Computed values

## K3Ba (Fm-3m)
optB88-vdW results
volume: 69 Å³/atom

## GaBP2 (R3m), +3% uniaxial strain along [11-20]
PET-MAD-S 1.6 (machine-learned potential) results
volume: 16 Å³/atom

## ordered Hf0.25Ti0.75N (P-6m2)
PET-MAD-S 1.6 (machine-learned potential) results
volume: 10 Å³/atom

## Ni2C (I4/mcm)
PBE results
calculated band gap E_g: 0.0 eV